First-principles data

Task: estimate the revPBE0 result for KORb (P4/nmm).
Answer: computed bandgap 3.5 eV

Task: estimate the DFT-LDA result for Ba2AlTe4 (P21/m) (remark: doubtful: it includes the strain energy of another functional's geometry).
Answer: formation energy per atom -1.2 eV atom⁻¹

Q: What does r²SCAN+rVV10 give for In4N5Ti (I-4m2)?
A: The DOS near EF (about ±0.2 eV) is 0.225 states/eV per atom.

Q: What does PET-OMAD-S (machine-learned potential) give for Au5W (Cmmm) (on the lattice of WIr5) (remark: without LO-TO splitting)?
A: The ω_max(Γ) is 225 cm⁻¹.

Task: estimate the HSE06 hybrid DFT result for C2P2Ta3Ti (P3m1).
Answer: elastic tensor component C33 452.4 GPa, elastic tensor component C44 223.6 GPa, Hill-averaged Poisson ratio 0.222, polycrystalline longitudinal elastic wave velocity vl 6.642 km/s, transverse acoustic velocity vT in polycrystalline form 3.970 km/s and Debye temperature (elastic) 555.1 K

Q: What does r²SCAN+D3(BJ) give for CdNa2O4Ti (I-4)?
A: The mean atomic volume is 15 Å³ per atom.

Q: What does r2SCAN meta-GGA give for CdInPS (R3m) (remark: without LO-TO splitting)?
A: The ω_max(Γ) is 317 cm⁻¹.

Q: What does PET-OMAD-S (machine-learned potential) give for AgSn2 (Fm-3m) (-1.6% biaxial strain in the (111) plane) (remark: without LO-TO splitting)?
A: The ω_max(Γ) is 122 cm⁻¹.